Calculated properties

With LDA, we obtain for niobium tin telluride (NbSnTe4) (No. 12) (remark: doubtful: it includes the strain energy of another functional's geometry) a heat of formation of -0.23 eV atom⁻¹.
With GGA-PBEsol, we obtain for the Fe-Co-Ni compound Fe3Co3Ni (No. 42) an electronic DOS in a window of about ±0.2 eV centered on the Fermi energy of 1.044 states/eV per atom, a DOS spin polarization near E_F of -57.98 % and a maximum atom-resolved spin moment of 2.556 μ_B.